compound, symmetry, case, method, smallest nearest-neighbour separation between vanadium atoms [Å], closest V···Si contact [Å], smallest nearest-neighbour separation between silicon atoms [Å]
vanadium disilicide, P6222, "Si lattice sites left vacant at random, 3.2 per 100 lattice sites, or 5% of the Si sites, begun with parallel moments", DFT (PBEsol), 2.97, 2.42, 2.39